Calculated properties

A Cl atom (bonded to B) of intact adsorbed BCl3 on bare monoclinic HfO2(001) (coverage 0.95 per nm²) was studied in r2SCAN ΔSCF on r2SCAN+rVV10 geometries (remark: not checked against measurements; the surface is metastable, as it has a lower form; at best metastable, as a reacted form is lower; a bond of the surface opens), where its core-level Cl 2p3/2 binding-energy shift (relative to Cl bonded to B in gaseous BCl3) equals -1.92 eV, its initial-state part of the Cl 2p3/2 shift (relative to Cl bonded to B in gaseous BCl3) equals -0.74 eV and its final-state (screening) part of the Cl 2p3/2 shift (relative to Cl bonded to B in gaseous BCl3) equals -1.18 eV. A Cl atom (in ClCrO2; bonded to Cr) of the adsorbed product of the step O-H* + CrO2Cl2 → O-CrO2Cl* + HCl on (101) face of alpha-cristobalite SiO2 carrying 4.9 hydroxyls per square nanometre as single silanols (surface concentration Γ = 0.61 nm⁻²) was studied in HSE06 ΔSCF on r2SCAN+rVV10 geometries (remark: not checked against measurements; the product may have lower forms; less sure, as electrons probably drifted into a level that the hole pulls down), where its core-level Cl 2p3/2 binding-energy shift (relative to Cl bonded to Cr in gaseous CrO2Cl2) equals -0.56 eV.